Simulation summary

hexafluorobutadiene adsorbed on bare GaN(10-10), molecular adsorption, coverage 1.01 nm⁻² by r2SCAN+rVV10 -> closest bonding distance of adsorbate C to surface Ga 2.07 Å, closest bonding distance of adsorbate C to surface N 1.43 Å, largest change in d(C–C) from the free to the adsorbed molecule 0.214 Å, largest Δd(C-F) on adsorption 0.076 Å